Formula, Space group, Case, Functional, Remark, Result
SrPd2GeP, "I4mm, tetragonal", "cadmium replacing palladium (CdPd), on 1 of 10 sublattice sites", r2SCAN meta-GGA, -, density of states within about 0.4 eV of the Fermi energy 0.392 states/eV per atom
V5Cr6MoGe4, "C2, monoclinic", -, HSE06 hybrid DFT, -, density of states within about 0.4 eV of the Fermi energy 0.413 states/eV per atom
V2AlC MAX phase, P63/mmc, "O substituting for C, 1 in 8", LAK, -, density of states within about 0.4 eV of the Fermi energy 0.547 states/eV per atom
Ni3Sn, "P63/mmc, hexagonal", "bismuth replacing tin (BiSn), on 1 of 6 sublattice sites", optB88-vdW, "doubtful: the average over energy may be far from the value at the Fermi level itself, and can even change the other way", density of states within about 0.4 eV of the Fermi energy 0.811 states/eV per atom
LaY2Ni2Au2, "P-1, triclinic", -, HSE06 hybrid DFT, -, density of states within about 0.4 eV of the Fermi energy 0.526 states/eV per atom; La3Ni2Au2–Y3Ni2Au2 mixing energy (C2/m endmembers as reference) 14.82 meV atom⁻¹
La2Zn4Ga3Sn, "P-4m2, tetragonal", "neutral interstitial zinc (Zn(i)), periodic cell with 30 atoms", DFT-LDA, -, density of states within about 0.4 eV of the Fermi energy 0.260 states/eV per atom
NiPt2AgCu4, "Pmm2, orthorhombic", -, r2SCAN meta-GGA, -, density of states within about 0.4 eV of the Fermi energy 0.649 states/eV per atom; G_Hill 53.39 GPa; isotropic Young's modulus in the Voigt–Reuss–Hill (VRH) scheme 145.8 GPa; Ni3AgCu4–Pt3AgCu4 mixing energy (Pmm2 endmembers as reference) -12.60 meV atom⁻¹; Poisson's ratio (Hill) 0.365; isotropic aggregate V_P 4.427 km s⁻¹
HfZr2TaSe8, P2/m, -, DFT-LDA, -, density of states within about 0.4 eV of the Fermi energy 0.334 states/eV per atom
HfZnAl2, "P4/mmm, tetragonal", -, DFT (PBEsol), -, density of states within about 0.4 eV of the Fermi energy 0.259 states/eV per atom
Cu3Ge, P63/mmc, "neutral N interstitial, 24-atom cell", optPBE-vdW, -, density of states within about 0.4 eV of the Fermi energy 0.304 states/eV per atom
La2Rh2In, "Cmce, orthorhombic", -, DFT (PBEsol), -, density of states within about 0.4 eV of the Fermi energy 0.760 states/eV per atom
TiIrCuAl6, "P4mm, tetragonal", -, BLYP, -, density of states within about 0.4 eV of the Fermi energy 0.442 states/eV per atom
TlCoF6, "R-3, rhombohedral", "zinc replacing cobalt (ZnCo), on 1 of 4 sublattice sites", DFT (PBEsol), -, density of states within about 0.4 eV of the Fermi energy 0.402 states/eV per atom; spin polarization ratio near the Fermi energy -79.15 %; net spin magnetization integrated over the cell 13 Bohr magnetons; largest on-site spin moment 3.140 Bohr magnetons
HfNiAuAl, P-3m1, "Ta substituting for Hf, 1 in 8", DFT (PBEsol), -, density of states within about 0.4 eV of the Fermi energy 0.455 states/eV per atom
YCuIn5, P4/mmm, -, HSE06 hybrid DFT, -, density of states within about 0.4 eV of the Fermi energy 0.358 states/eV per atom
NiAu2Zn, "P4/mmm, tetragonal", "neutral antisite nickel on the gold sublattice (NiAu), periodic cell with 32 atoms", DFT (PBEsol), -, density of states within about 0.4 eV of the Fermi energy 0.526 states/eV per atom
La2Zn3GaGe4, "P-4m2, tetragonal", -, r2SCAN meta-GGA, -, density of states within about 0.4 eV of the Fermi energy 0.311 states/eV per atom
CuGePS, "R3m, rhombohedral", -, rev-vdW-DF2, -, density of states within about 0.4 eV of the Fermi energy 0.146 states/eV per atom
TaNbC, "Pmc21, orthorhombic", -, vdW-DF3-opt1, -, density of states within about 0.4 eV of the Fermi energy 0.363 states/eV per atom; Nb2C–Ta2C mixing energy (Pnma endmembers as reference) -2.400 meV atom⁻¹
trigonal BaSi2, -, "neutral interstitial hydrogen atom (H(i)), periodic cell with 27 atoms", AM05, doubtful, density of states within about 0.4 eV of the Fermi energy 0.285 states/eV per atom
IrAg2CuAl4, "P3m1, trigonal", "neutral interstitial oxygen atom (O(i)), periodic cell with 32 atoms", HSE03, -, density of states within about 0.4 eV of the Fermi energy 0.238 states/eV per atom
TiSn2Pt2Se10, "C2/m, monoclinic", -, rVV10, -, density of states within about 0.4 eV of the Fermi energy 0.289 states/eV per atom
LaAgZn2, "Fm-3m, cubic", "neutral vacancy on the zinc sublattice (VZn), periodic cell with 32 atoms", HSE06 hybrid DFT, -, density of states within about 0.4 eV of the Fermi energy 0.427 states/eV per atom
Pt12NbAl17, "P-31m, trigonal", -, HSE03, -, density of states within about 0.4 eV of the Fermi energy 0.211 states/eV per atom
Pd4AuAl, "C2/m, monoclinic", "neutral interstitial hydrogen atom (H(i)), periodic cell with 36 atoms", DFT-LDA, -, density of states within about 0.4 eV of the Fermi energy 0.509 states/eV per atom
Sr2AuCu3Sn4, P-4m2, "neutral Sr vacancy, 30-atom cell", r2SCAN meta-GGA, -, density of states within about 0.4 eV of the Fermi energy 0.417 states/eV per atom
Ti3NiAl6, "Amm2, orthorhombic", -, DFT (PBEsol), -, density of states within about 0.4 eV of the Fermi energy 0.747 states/eV per atom
Ti4CuPt3Al8, "I4/mmm, tetragonal", -, DFT (PBEsol), "doubtful: the average over energy may be far from the value at the Fermi level itself, and can even change the other way", density of states within about 0.4 eV of the Fermi energy 0.486 states/eV per atom
Ti3SiGe2, "P63/mmc, hexagonal", "tantalum replacing titanium (TaTi) (next to 6 Ge), on 1 of 18 sublattice sites", HISS, -, density of states within about 0.4 eV of the Fermi energy 0.237 states/eV per atom
Sc4ZrAg3, "P4/mmm, tetragonal", "neutral vacancy on the zirconium sublattice (VZr), periodic cell with 32 atoms", r2SCAN meta-GGA, -, density of states within about 0.4 eV of the Fermi energy 1.072 states/eV per atom
VCr3, P4/mmm, "Nb substituting for V, 1 in 8", N12, -, density of states within about 0.4 eV of the Fermi energy 0.703 states/eV per atom
Ta3Nb2CrC6, "P3m1, trigonal", -, HSE12, -, density of states within about 0.4 eV of the Fermi energy 0.229 states/eV per atom; spin polarization ratio near the Fermi energy -12.21 %; largest on-site spin moment 2.551 Bohr magnetons